Relaxed structures from a DFT study of a free-standing 0.97 nm diameter [110] nanowire of OsSi (Pm-3m); 24 atoms per repeat

They can include metastable forms, forms that only their symmetry keeps from distorting, and reference structures, such as a clean host or a free molecule. Many lattices were held, and may come from another functional.

A wire (12 Os and 12 Si atoms), relaxed in PBEsol:
24
Lattice="4.1573 0 0 0 20.1 0 0 -10.05 17.4071" pbc="T F F"
Si 2.079 3.862 4.523
Si 4.152 6.225 4.483
Os 2.067 6.013 5.646
Os 4.146 4.028 5.805
Os 2.022 2.008 5.927
Os 4.099 8.018 5.983
Si 4.131 1.875 7.165
Si 2.088 4.013 7.226
Si 0.018 6.034 7.235
Si 2.047 8.152 7.208
Os 2.116 6.026 8.588
Os 2.163 2.044 8.65
Os 0.037 4.025 8.819
Os 0.086 8.007 8.756
Si 4.123 1.898 10.198
Si 2.096 4.016 10.172
Si 0.008 6.038 10.181
Si 2.052 8.175 10.243
Os 2.018 2.032 11.424
Os 4.1 8.042 11.481
Os 2.066 6.021 11.602
Os 4.144 4.037 11.761
Si 2.071 3.825 12.924
Si 4.156 6.187 12.885

A wire (12 Os and 12 Si atoms), relaxed in PBEsol:
24
Lattice="4.1573 0 0 0 20.1 0 0 -10.05 17.4071" pbc="T F F"
Si 2.079 3.855 4.516
Si 0 6.195 4.516
Os 0 4.04 5.738
Os 2.079 6.01 5.739
Os 2.079 2.025 5.958
Os 0 8.025 5.958
Si 0 1.89 7.204
Si 2.079 4.012 7.24
Si 0 6.038 7.24
Si 2.079 8.16 7.203
Os 2.079 2.037 8.704
Os 0 4.013 8.703
Os 2.079 6.037 8.704
Os 0 8.013 8.703
Si 0 1.89 10.204
Si 2.079 4.012 10.167
Si 0 6.038 10.167
Si 2.079 8.16 10.204
Os 2.079 2.025 11.449
Os 0 8.025 11.449
Os 0 4.04 11.668
Os 2.079 6.01 11.669
Si 2.079 3.855 12.891
Si 0 6.195 12.891

A wire (12 Os and 12 Si atoms), relaxed in r2SCAN:
24
Lattice="4.1573 0 0 0 20.1 0 0 -10.05 17.4071" pbc="T F F"
Si 2.074 3.851 4.533
Si 4.15 6.239 4.492
Os 2.065 6.015 5.637
Os 4.144 4.031 5.801
Os 2.015 1.998 5.925
Os 4.091 8.034 5.978
Si 4.126 1.879 7.151
Si 2.088 4.006 7.227
Si 0.023 6.042 7.231
Si 2.041 8.147 7.195
Os 2.125 6.024 8.588
Os 2.182 2.039 8.656
Os 0.047 4.026 8.819
Os 0.103 8.011 8.751
Si 4.119 1.903 10.212
Si 2.102 4.008 10.176
Si 0.009 6.044 10.18
Si 2.047 8.171 10.256
Os 2.011 2.016 11.429
Os 4.093 8.052 11.482
Os 2.064 6.019 11.606
Os 4.143 4.035 11.77
Si 2.071 3.811 12.915
Si 4.152 6.199 12.874
